Computed values

Within PBE+D3(BJ), a neutral S-on-Te antisite in Zr2S2SeTe (space group P3m1) (24-atom cell, from the pure elements) is found to have a defect formation energy of -1.2 eV.
Neutral lithium at an interstitial site in CsGaTe2 (space group C2/c) (32-atom cell, chemical potentials of the pure elements) was studied in DFT-PBEsol, where its defect formation energy equals 0.1 eV.
Within DFT-PBE, a neutral In vacancy (4-fold site) in InTe (space group I4/mcm) (32-atom cell, In-rich) (remark: doubtful: it includes the strain energy of another functional's geometry) is found to have a defect formation energy of 1.3 eV.
Within DFT (LDA), a neutral Zn-on-Mg antisite in MgAg6Zn (space group P4/mmm) (32-atom cell, from the pure elements) (remark: doubtful: it includes the strain energy of another functional's geometry) is found to have a defect formation energy of 0.8 eV.